DFT results

Compound; Symmetry; Functional; net magnetization [μB per atom]
Li3Co5Fe2Se10; P-4m2; r2SCAN; 0.00
SrCaO₄H₄; I4₁/a; r2SCAN; 0.00